{"compound": "FrMgGaF6", "space_group": "Imma, no. 74", "method": "r2SCAN", "average Bader charge of Fr [e]": 0.96, "average Bader charge of Mg [e]": 1.80, "average Bader charge of Ga [e]": 2.22, "average Bader charge of F [e]": -0.83}
{"compound": "Cu3P2S8", "space_group": "P-3m1", "method": "HSE06", "calculated E_gap [eV]": 1.20}